Calculated properties

Within r2SCAN+rVV10, a surface Rh atom (bonded to H and 9 Rh; level with the adsorbate-free surface's top heavy atom; one of 6 alike) beside reacted SiH3(NiPr2) (split into C6H14NSi (on Rh) and 3 × H (on Rh)) on bare Rh(111) (coverage 1.01 per nm²) (remark: other products may be lower) is found to have an interatomic distance between bonded Rh and H atoms of 1.87 Å, a minimum bond distance r_min(Rh–Rh) of 2.61 Å and a maximum bond distance r_max(Rh–Rh) of 2.74 Å.